formula; system; functional; remark; result
a-In-Zn-O (cation ratio In:Zn = 5:1); "In atom (with a share of the trapped electrons; neighbours O at 2.13, 2.13, 2.23 and 2.33 Å; nearest metal In at 2.85 Å; 3.5 Å from the defect) at interstitial H (charge -1; as a hydroxyl; nearest metals Zn at 2.5 Å, In at 2.6 Å, In at 2.9 Å, In at 2.9 Å and In at 3.0 Å)"; LAK on r2SCAN geometries; "such values missed their lab check, which had only other elements; a learned potential made the glass; it may ionize in a larger cell; metals trap two of the electrons, and in HSE06 such forms are almost never as stable as charge +1; the sign means little, as η is near 1"; "C_Q(¹¹⁵In) -237 MHz; electric field gradient asymmetry parameter 0.90"
a-In-Ga-O (cation ratio In:Ga = 1:1); "In atom (bonded to 5 O; 2.55 Å from the defect) at an O vacancy holding one H (charge -1; as H on metal; the missing O was bonded to 3 In and 1 Ga; nearest metals In at 1.6 Å, Ga at 1.7 Å, In at 2.4 Å, In at 2.4 Å and Ga at 3.6 Å)"; r²SCAN; "such values missed their lab check, which had only other elements; a learned potential made the glass; metals trap two of the electrons, and in HSE06 such forms are almost never as stable as charge +1"; "C_Q(¹¹⁵In) -189 MHz; electric field gradient asymmetry parameter 0.46"
amorphous indium gallium zinc oxide with an atomic ratio of In:Ga:Zn = 2:3:1; "In atom (with a share of the trapped electrons; neighbours O at 2.12, 2.13, 2.15 and 2.16 Å; nearest metal In at 2.84 Å; 2.08 Å from the defect) at an O vacancy (charge 0; the missing O was bonded to 3 In; nearest metals In at 1.4 Å, In at 2.1 Å, In at 2.2 Å, Ga at 3.1 Å and Zn at 3.3 Å)"; LAK on r2SCAN geometries; "such values missed their lab check, which had only other elements; a learned potential made the glass"; "C_Q(¹¹⁵In) -160 MHz; electric field gradient asymmetry parameter 0.82"
a-In-Ga-O (cation ratio In:Ga = 1:2); "In atom (bonded to 6 O; 3.23 Å from the defect) at interstitial H (charge -1; as a hydroxyl; nearest metals Ga at 2.4 Å, Ga at 2.5 Å, Ga at 2.7 Å, Ga at 2.8 Å and In at 3.2 Å)"; HSE06 on r2SCAN geometries; "such values missed their lab check, which had only other elements; a learned potential made the glass; it may ionize in a larger cell; metals trap two of the electrons, and in HSE06 such forms are almost never as stable as charge +1"; C_Q(¹¹⁵In) 152 MHz
amorphous indium gallium zinc oxide with an atomic ratio of In:Ga:Zn = 2:1:3; "In atom (bonded to 6 O; 3.77 Å from the defect) at an O vacancy (charge 0; the missing O was bonded to 3 In and 1 Zn; nearest metals In at 1.9 Å, Zn at 2.3 Å, In at 2.4 Å, In at 2.5 Å and Zn at 2.8 Å)"; LAK on r2SCAN geometries; "such values missed their lab check, which had only other elements; a learned potential made the glass; it may ionize in a larger cell"; C_Q(¹¹⁵In) -207 MHz
a-In-Ga-O (cation ratio In:Ga = 2:1); In atom (bonded to 5 O at 2.04 to 2.28 Å), melt-quench model no. 8, without defects; r²SCAN; "such values missed their lab check, which had only other elements; a learned potential made the glass"; "C_Q(¹¹⁵In) -186 MHz; electric field gradient asymmetry parameter 0.81"
a-In-Ga-O (cation ratio In:Ga = 3:1); "In atom (bonded to 5 O; 3.84 Å from the defect) at interstitial H (charge -1; as a hydroxyl; nearest metals In at 2.4 Å, Ga at 2.6 Å, In at 2.6 Å, In at 2.7 Å and In at 2.8 Å)"; LAK on r2SCAN geometries; "such values missed their lab check, which had only other elements; a learned potential made the glass; it may ionize in a larger cell; metals trap two of the electrons, and in HSE06 such forms are almost never as stable as charge +1"; C_Q(¹¹⁵In) 203 MHz
amorphous In-Ga-Zn oxide (In:Ga:Zn = 10:1:1); In atom (bonded to 6 O at 2.01 to 2.40 Å), defect-free, quenched sample 7; r²SCAN; "such values missed their lab check, which had only other elements; a learned potential made the glass"; "C_Q(¹¹⁵In) 255 MHz; electric field gradient asymmetry parameter 0.84"